Computed values

Calculations on diffusion of the pair of substitutional Zn and a vacancy on Si sites along the (110) twin boundary in MnP-type NiSi with RPBE (remark: not checked against measurements) yield a migration barrier (along [001]) of 1.58 eV, a migration barrier (along [1-10]) of 1.58 eV, a migration barrier in the easiest direction minus the bulk's of 0.32 eV and a migration barrier in the easiest direction minus the bulk's, plus the segregation energy of -0.55 eV.

Calculations on interstitial C hopping along the (011) twin boundary in C54-type TiSi2 (with a the shortest axis and c the longest) with GGA-PBEsol (remark: not checked against measurements) yield a migration barrier (along [100]) of 1.08 eV, a migration barrier (along [01-1]) of 1.05 eV, a migration barrier in the easiest direction minus the bulk's of 0.11 eV and a migration barrier in the easiest direction minus the bulk's, plus the segregation energy of -0.07 eV.

Calculations on diffusion of the pair of substitutional S and a vacancy on Si sites along the Σ11 (113)[1-10] symmetric tilt grain boundary in fluorite NiSi2 with r²SCAN (remark: not checked against measurements) yield a migration barrier (along [1-10]) of 1.76 eV, a migration barrier (along [33-2]) of 2.98 eV, a migration barrier in the easiest direction minus the bulk's of 0.20 eV and a migration barrier in the easiest direction minus the bulk's, plus the segregation energy of -1.18 eV.

Calculations on diffusion of the pair of substitutional Sb and a vacancy on Si sites in bulk C11b MoSi2 with GGA-PBEsol (remark: not checked against measurements) yield a migration barrier of 0.97 eV.